{"compound": "Hg3TeS2", "space_group": "#44", "system": "(1 1 2) facet", "method": "r2SCAN+rVV10", "surface energy [J/m²]": 0.3}
{"compound": "BiV47N24", "space_group": "#8", "system": "(0 0 1) facet", "method": "DFT (r2SCAN)", "surface energy [J/m²]": 2.6}
{"compound": "Cu2ZnGeTe2S2", "space_group": "#5", "system": "(1 0 0) facet", "method": "r2SCAN+rVV10", "remark": "may be polar", "surface energy [J/m²]": 0.9}
{"compound": "Mn5Sn7", "space_group": "I4mm", "system": "(321) surface", "method": "DFT (r2SCAN)", "surface energy [J/m²]": 0.8}